First-principles data

Task: estimate the LAK on r2SCAN geometries result for an O atom (neighbours Ga at 1.84 Å (which has 4 O), In at 2.06 Å (5 O), In at 2.15 Å (4 O); 3.1 Å from the defect) at an O vacancy (charge +1; the missing O was bonded to 2 In and 1 Ga; nearest metals In at 2.0 Å, In at 2.2 Å, Ga at 2.8 Å, Zn at 3.8 Å and Zn at 4.0 Å) in amorphous InGaZnO4 of low density (5.53 g/cm³) (remark: a learned potential made the glass; this form is never the stable one in HSE06).
Answer: s-like net spin within the atom's PAW radius 0.008 electrons and p spin population ρ_p inside the atom's PAW sphere 0.069 electrons